Calculated properties

* Ti3Ga (Pm-3n): SCAN formation energy -0.37 eV/atom